formula, space group, system, theory, V–S nearest-neighbour bond length for charge 0 [Å], "V displacement from the ideal lattice site, charge state 0 [Å]"
ordered GeSe0.75S0.25, P-1, "substitutional vanadium impurity at the Ge site, at the 2i position of the ordered alloy, a site surrounded by 1 S and 2 Se atoms at 2.53 Å on average", DD-RSH-CAM, 2.50, 0.67